We ran PBEsol on Zr6MoWN12 (space group Cm) (uniaxially strained by +1.5% along [010]) and found that its volume is 12.3 Å³/atom.

We ran MS2 on WMo2Si2C5 (space group P3m1) and found that its density of states within about 0.2 eV of the Fermi level is 0.495 states/eV per atom.